Computed values

With r2SCAN molecular dynamics, we obtain for the recoil ejection of NH from the surface of NH2- and NH-containing a-Si3N4 in a rearranged atomic configuration (kick along the outward normal to the group NH as a whole, which has 2 N-Si bonds to the surface and whose N lies 2.12 Å below the highest atom, 1.16 nm² cell at 0 K, one trajectory after a recoil of 10.53 eV) (remark: a learned potential made the glass) a magnetic moment summed over the atomic spheres of the NH at 57.8 fs of 1.20 μB, a magnetic moment summed over the atomic spheres of the NH at 72.8 fs of 1.24 μB and a magnetic moment summed over the atomic spheres of the NH at 87.8 fs of 1.24 μB.